{"compound": "reaction MoO2(CH3)Cl* + H* → MoO2Cl* + CH4* on the Mo(111) surface", "method": "harmonic transition-state theory on optB88-vdW//rev-vdW-DF2", "remark": "the same calculation in rev-vdW-DF2 missed its lab check on barriers", "200 °C forward rate constant per site at unit coverages, log10(k/s⁻¹)": 4.0, "300 °C forward rate constant per site at unit coverages, log10(k/s⁻¹)": 5.8, "400 °C forward rate constant per site at unit coverages, log10(k/s⁻¹)": 7.0, "log10 kb (s⁻¹ per site, unit coverages) at 300 °C": 4.2}
{"compound": "reaction Ru(cymene)(chd)* → Ru(cymene)* + chd* on Ru(0001)", "system": "chd: 1,3-cyclohexadiene, cymene: p-cymene", "method": "harmonic transition-state theory on optB88-vdW//rev-vdW-DF2", "remark": "the same calculation in rev-vdW-DF2 missed its lab check on barriers; the path may rise further; only an estimate, as no saddle converged", "decadic logarithm of the forward rate coefficient in s⁻¹ at 200 °C": 2.0, "decadic logarithm of the forward rate coefficient in s⁻¹ at 300 °C": 3.9, "decadic logarithm of the forward rate coefficient in s⁻¹ at 400 °C": 5.3, "log10 kb (s⁻¹ per site, unit coverages) at 300 °C": -18.2, "log10 of the reactive sticking coefficient at 300 °C": 0.0}